Computed values

Experimentally, PbFe0.5Nb0.5O3 (alloy, rhombohedral perovskite, R3) has an ordered moment of 2.55 μB (polycrystal, for Fe, 4.2 K, neutron diffraction). With DFT-PBEsol, we obtain for Pb2FeNbO6 (space group Fm-3m) (remark: not the ground state) a N(E) within ~0.2 eV of EF of 0.200 states/eV per atom, a spin polarisation of the electronic states near the Fermi level of 12.48 % and a maximum local spin moment of 3.895 Bohr magnetons.
With DFT-HSE06, we obtain for AlB2-type B₂Ti (space group P6/mmm) (uniaxial strain ∥ [112̄0]: +1.2%) a N(E) within ~0.2 eV of EF of 0.099 states/eV per atom, an E_strain of 2.554 meV atom⁻¹ and a σ (uniaxial, tension positive) of 8.042 GPa.
With r2SCAN+rVV10, we obtain for orthorhombic Au₄Pd (space group Immm) a N(E) within ~0.2 eV of EF of 0.333 states/eV per atom.
Calculations on RhAgNiAl5 (space group P3m1) (at 2 GPa) with mBEEF yield a N(E) within ~0.2 eV of EF of 0.222 states/eV per atom.
Calculations on MnP-type PRu (at a pressure of 8 GPa) with vdW-DF3-opt2 yield a N(E) within ~0.2 eV of EF of 0.528 states/eV per atom.
With OFR2, we obtain for IrRh6In (space group P4/mmm) (+3% uniaxial strain along [001]) a N(E) within ~0.2 eV of EF of 0.932 states/eV per atom.
With optB88-vdW, we obtain for orthorhombic As₄Ba₃Bi (space group Immm) (uniaxial strain ∥ [001]: +0.75%) a N(E) within ~0.2 eV of EF of 0.378 states/eV per atom, an E_strain of 0.252 meV atom⁻¹ and a σ (uniaxial, tension positive) of 0.339 GPa.
With r2SCAN+SOC, we obtain for tetragonal As₂PbPd₇ (space group I4/mmm) (remark: doubtful) a N(E) within ~0.2 eV of EF of 0.431 states/eV per atom.
As measured, AlHf3N (phase not stated) has a shear modulus of 100 GPa (ceramic) and a Young's modulus of 246 GPa (ceramic). Calculations on orthorhombic AlHf₃N (space group Cmcm) with DFT-r2SCAN yield a N(E) within ~0.2 eV of EF of 0.449 states/eV per atom, a shear modulus (VRH average) of 107.8 GPa, a polycrystalline Young's modulus (Hill) of 264.9 GPa, a νH of 0.229, a polycrystalline longitudinal sound velocity of 5.157 km s⁻¹ and a transverse acoustic velocity vT in polycrystalline form of 3.059 km s⁻¹.
With DFT (LDA), we obtain for tetragonal BaNiO₅PdY (space group P4mm) a N(E) within ~0.2 eV of EF of 0.288 states/eV per atom.
Calculations on ZrIrCo4 (space group F-43m) (+1% uniaxial strain along [001]) with DFT-HSE06 yield a N(E) within ~0.2 eV of EF of 0.445 states/eV per atom, a spin polarisation of the electronic states near the Fermi level of -8.06 % and a maximum local spin moment of 2.155 Bohr magnetons.
Calculations on tetragonal AgGa₃Y₂Zn₄ (space group P4̄m2) with HISS yield a N(E) within ~0.2 eV of EF of 0.265 states/eV per atom.